Si(111) with a monolayer of H (one on each outermost Si atom), etch step (*Si)GeHCl2 → *SiH + GeCl2(g) (GeCl2 leaving), A_cell = 1.15 nm²
functional: HSE06-D3(BJ)//r2SCAN+rVV10 with a ωB97M-V cluster correction
remark: r2SCAN+rVV10 missed its lab check on desorption
reaction energy ΔE with the products at infinite separation: 0.94 eV
desorption energy E_des of the volatile product: 0.44 eV

SiH2F* dissociation to SiH2* + F* on the NiSi(111) surface exposing both Ni and Si
functional: r2SCAN+rVV10//rev-vdW-DF2
remark: not checked against measurements
ΔE_rxn (species adsorbed separately): -0.63 eV

the reaction CH2CHCHC* → CHCHCHC* + H* on Al/Ni-terminated NiAl(110)
functional: r2SCAN+rVV10//rev-vdW-DF2
remark: not checked against measurements
ΔE_rxn (species adsorbed separately): -0.18 eV

the reaction CH3NH2* → CH2NH2* + H* on Al-terminated RuAl(100)
functional: r2SCAN+rVV10//rev-vdW-DF2
remark: not checked against measurements; the program warned about an electronic state
ΔE_rxn (species adsorbed separately): 0.27 eV

surface reaction Al(CH3)F2_ads → AlF2_ads + CH3_ads over Mo(110)
functional: RPBE//rev-vdW-DF2
remark: this method puts whole depositions too far uphill
ΔE_rxn (species adsorbed separately): -0.11 eV

loss of one H atom from adsorbed NH2 to the surface, forming NH* and H*, on Si-terminated NiSi2(111)
functional: optB88-vdW//rev-vdW-DF2
remark: not checked against measurements
ΔE_rxn (species adsorbed separately): 0.80 eV

amorphous Zn2SiO4, reaction Zn-O + H2O → Zn-OH + H-O of one molecule with one Zn-O bond, at one 2.07 Å bond picked as typical, with the attacked Zn bonded to 5 O, and the leaving O to 1 Si and 3 Zn at angles of 96°, 117° and 121° to the bond
functional: PBE0-D3(BJ) on r2SCAN+rVV10 geometries
remark: the same calculation in r2SCAN+rVV10 missed its lab check on reaction energies; a learned potential made the glass; other bonds change too; the search is unsure in glasses with a metal
ΔE_r with respect to the isolated gas molecule and the empty glass host (exothermic if < 0): 0.25 eV

loss of one Cl atom from adsorbed SiBr3Cl to the surface, forming SiBr3* and Cl*, on Si-terminated Mo3Si(110)
functional: r2SCAN+rVV10//rev-vdW-DF2
remark: not checked against measurements
ΔE_rxn (species adsorbed separately): -1.25 eV